* m-HfO₂, Ru in an interstitial position (Ruᵢ), total magnetic moment 1 μB for q = +3 and 2 μB for q = +2: DD-r²SCAN (remark: a lower electronic state was found; the spin is unsure; such values missed their lab check) Eem^vert (e⁻ capture, initial q = +3) 2.19 eV, E_abs for electron photoemission to the conduction band from q = +2 (vertical) 5.78 eV
* a-In-Ga-Zn-O (In:Ga:Zn = 1:3:2) containing an H_i defect, simulation cell of 168 atoms, sample ID 4: HISS + transition-state theory with r²SCAN prefactors (remark: a learned potential made the glass; the activation energy is too high, to judge by measurements; the highest saddle's energy is only estimated) activation energy Ea for diffusion of the defect with charge +1 between 100 and 400 °C 1.29 eV, log10 of the pre-exponential factor of the diffusion coefficient in cm²/s, q = +1, from 100 to 400 °C -1.5
* gas-phase reaction Hf(MeCp)(NH2)3 → Hf(MeCp)(NH2)2 + NH2: r²SCAN-D4//PBE0-D3(BJ) (remark: not checked against measurements) reaction enthalpy for bond cleavage at 298 K 406.1 kJ mol⁻¹
* NiSi2 (Fm-3m), randomly placed interstitial O atoms, 5.8 per 100 lattice sites: r²SCAN on PBEsol geometries (remark: not fully relaxed) N(EF) 0.26 states/(eV atom)
* bulk crystalline ZnF₂ (P42/mnm), etch reaction ZnF2(s) + 2 HI(g) → ZnI2(g) + 2 HF(g): rev-vdW-DF2//r²SCAN+rVV10 (remark: only r2SCAN+rVV10 has a lab check's verdict) ΔE_rxn per atom removed (overall reaction) 0.46 eV
* amorphous Ta2O5 between TiN(001) electrodes with 5.2 more O per nm², N atom (bonded to 6 Ti at 2.09 to 2.13 Å; 4.3 Å into the electrode from the electrode's outer plane) in a stack: LAK ΔSCF on r²SCAN geometries (remark: atoms' shifts narrowly missed their lab check; one small model of the interface) Fermi-level-referenced N 1s binding energy (calibrated with one measured line) 397.21 eV, N 1s BE shift vs. the electrode-interior average 0.00 eV
* low-density amorphous InGaZnO₄ (4.75 g/cm³), O atom (bonded to 2 Ga and 1 Zn at 1.83 to 2.04 Å), sample 4, generated by quenching, no defect introduced: DFT (r2SCAN) (remark: such values missed their lab check; a learned potential made the glass) ¹⁷O quadrupolar coupling constant C_Q -4.66 MHz, asymmetry parameter of the nuclear quadrupole interaction 0.75
* gaseous Sn(NH2)4, name: tetraamidotin: binary-encounter-Bethe (BEB) theory on Hartree-Fock orbitals with an ωB97M-V threshold (remark: not checked against measurements) electron-impact ionization rate constant (Maxwellian EEDF, Te = 2 eV) 4.4e-16 m³/s, electron-impact ionization rate constant (Maxwellian EEDF, Te = 3 eV) 3.2e-15 m³/s, electron-impact ionization rate constant (Maxwellian EEDF, Te = 5 eV) 1.9e-14 m³/s, electron-impact ionization rate constant (Maxwellian EEDF, Te = 10 eV) 9.7e-14 m³/s
* Cl-terminated Si(001)-(2×1), reaction BH3(g) + Cl* → BH2* + HCl(g) (exchange with a surface group; the two bonds swap partners) at a surface Ge atom next to Si, 2.36 nm² supercell: rev-vdW-DF2//r²SCAN+rVV10 (remark: not checked against measurements) transition-state energy above the adsorbed reactants 1.61 eV, TS energy relative to isolated reactants 1.28 eV, back-reaction barrier from the surface-bound products 1.39 eV, maximum rise in energy from any state to a later one on the full reaction and desorption profile 1.61 eV
* Y,Ti-codoped t-ZrO₂ (P42/nmc) with 12.5% Y and 6.25% Ti on the cation sublattice and 3.12% of O sites vacant for charge compensation, no applied stress, one SQS realization with cell contents Zr₂₆Y₄Ti₂O₆₂: hybrid DFT (HSE06) (remark: not checked against measurements; the tetragonal cell is distorted, and is tetragonal only on average; the cell is held, and may deform if free) one third of the trace of the optical dielectric tensor 4.64
* aqueous cleavage of the Si-O bond of SiH-O at a corner of the cage Si4O6, whose other corners bear H (a cluster model of hydrogen silsesquioxane) by H3PO4, 3 additional explicit water molecules, 1 M etchant, associative mechanism: ωB97M-V/SMD//B3LYP-D4 (remark: this method missed its lab check; the change with temperature is unreliable) Gibbs energy of activation at 80 °C taken as the largest increase from the reactants or any preceding minimum 56.0 kJ mol⁻¹, per-bond log10 TST rate (rate in s⁻¹) for 1 M etchant at T = 80 °C 4.6, Gibbs energy of activation at 160 °C taken as the largest increase from the reactants or any preceding minimum 72.8 kJ mol⁻¹, per-bond log10 TST rate (rate in s⁻¹) for 1 M etchant at T = 160 °C 4.2
* bixbyite In2O3 (Ia-3), Sb on In's site, on the 8a site with 6 O neighbours at a mean 2.18 Å: DD-RSH-CAM + a hydrogenic model with r²SCAN's band mass (remark: the host's gap may be too wide) (+/2+) defect level above the top of the valence band 3.58 eV, (+/2+) defect level below the bottom of the conduction band 0.10 eV, (0/+) defect level above the top of the valence band 3.65 eV, (0/+) defect level below the bottom of the conduction band 0.03 eV
* isolated Al atom on defective free-standing ML 1T-SnS₂ (one V_S, upper S sublayer), at the transition state for crossing the sheet: r²SCAN+rVV10 (remark: the spin state depends on the k-mesh; the highest hop lies on one face, not in the crossing) Hirshfeld magnetic moment of Al 0.08 μB, total spin moment M_tot 1 μB
* substitutional N at the O site in a-InGaZnO with In:Ga:Zn = 2:1:1, on the site of a host O formerly bound to In (2.10 Å), In (2.17 Å), In (2.19 Å) and In (2.38 Å): hybrid DFT (HSE06) (remark: a learned potential made the glass; not checked against measurements, and a related check on crystals missed; the RPA puts such levels lower in energy; one site in one model; includes a lasting rearrangement of the glass) (-/+) defect level below the bottom of the conduction band 1.04 eV
* β-Ga₂O₃ (010) surface without adsorbates, surface O atom (bonded to 3 Ga; 1.7 Å below the surface's top heavy atom; one of 8 alike): HSE06 ΔSCF on r²SCAN+rVV10 geometries (remark: its lab check passed, but had no case like this; the surface is metastable, as it has a lower form) O 1s CEBE (vs. vacuum, calibrated to one measured line) 536.12 eV, ΔBE(O 1s) vs. the substrate peak -0.17 eV
* GaN in the flat-layer P6_3/mmc-type hexagonal structure (planarity imposed), 33.3% of cation sites occupied by Dy, no applied stress, one SQS realization with cell contents Ga₃₂Dy₁₆N₄₈: DFT (r2SCAN) (remark: not checked against measurements) relative energy (wurtzite phase = 0) 269.4 meV per formula unit
* Si₂ON₂ (Cmc2₁, orthorhombic), Gd at the Si position (Gd_Si), Δμi = 0 for all elements, relative to the elemental phases: rev-vdW-DF2 with HSE06 band edges (remark: not converged with the cell's size; the guest's 4f shell is frozen; not checked against measurements) ΔHf (EF = E_VBM + Eg/2) 1.58 eV, energetically most favorable charge state, Fermi level halfway between VBM and CBM -1 e
* bare Ru(0001) versus amorphous SiO2 with 4.1 OH per nm², initial uptake of (2,4-dimethylpentadienyl)(ethylcyclopentadienyl)ruthenium after the inhibitor acetylacetone (enol) (100 Pa; a layer with a one-molecule gap in each cell wherever it stays), precursor at 10 Pa: transition-state theory on rev-vdW-DF2//r²SCAN+rVV10 (no better than guessing on published processes) (remark: this method missed its lab check on sticking probabilities; first steps on ideal surfaces, not a film's selectivity; one patch of a glass that a learned potential made; the slab has a lower form; this approach missed its lab check on selectivity; uptake on Ru(0001) may be too high; uptake on SiO2 is rough) log10 uptake rate on Ru(0001) minus log10 uptake rate on SiO₂ at 250 °C 6.4, log10 uptake rate on Ru(0001) minus log10 uptake rate on SiO₂ at 350 °C 4.4
* gaseous WO2Br⁻, singlet, anion of: bromodioxotungsten: ωB97X-D3(BJ) mode 1 harmonic frequency (6 modes sorted low to high) 109 cm⁻¹, mode 2 harmonic frequency (6 modes sorted low to high) 126 cm⁻¹, mode 3 harmonic frequency (6 modes sorted low to high) 218 cm⁻¹, mode 4 harmonic frequency (6 modes sorted low to high) 336 cm⁻¹, mode 5 harmonic frequency (6 modes sorted low to high) 951 cm⁻¹, mode 6 harmonic frequency (6 modes sorted low to high) 1020 cm⁻¹
* 2H-AlN, vacancy–vacancy complex (V_N–V_Al), global-minimum configuration found for each charge state: hybrid DFT (HSE06) (remark: not checked against measurements) ΔEf (q = 0) at a hydrostatic volume change ΔV/V0 = -1.5% 156 meV, ΔEf (q = 0) at a hydrostatic volume change ΔV/V0 = +1.5% -174 meV, ΔE_form (-2% biaxial strain, (001) plane, q = 0) 334 meV, ΔE_form (+2% biaxial strain, (001) plane, q = 0) -547 meV, ΔE_form (-1% strain, uniaxial stress ∥ [100], q = 0, most stable orientation) 60 meV, ΔE_form (+1% strain, uniaxial stress ∥ [100], q = 0, most stable orientation) -107 meV
* gas-phase reaction TiH(NMe2)3 → Ti(NMe2)3 + H: r²SCAN-D4//PBE0-D3(BJ) (remark: not checked against measurements) reaction enthalpy for bond cleavage at 298 K 290.7 kJ mol⁻¹
* the gas-phase dissociative ionization e⁻ + Zn(OEt) → Zn + OEt⁺ (rearranged) + 2 e⁻: r²SCAN-D4//ωB97X-D3(BJ) (remark: not checked against measurements) thermochemical threshold Eth(0 K) 7.66 eV
* reaction Ni(iPr-amd)2* → Ni(CH3CH(CH3)NC(CH2)NCH(CH3)CH3)(iPr-amd)* + H* on Ni/Si-terminated NiSi(111) precovered with 2.6 Si per nm², 1.54 nm² cell, iPr-amd: N,N'-diisopropylacetamidinate: optB88-vdW//rev-vdW-DF2 (remark: the same calculation in rev-vdW-DF2 missed its lab check on clean surfaces' barriers) ETS relative to the gas-phase reactant -1.12 eV
* amorphous In-Ga-Zn oxide (In:Ga:Zn = 4:1:1), O atom (bonded to 3 In and 1 Ga at 2.07 to 2.22 Å), defect-free, quenched sample 2: LAK on r²SCAN geometries (remark: such values missed their lab check; a learned potential made the glass) ¹⁷O quadrupolar coupling constant C_Q -1.92 MHz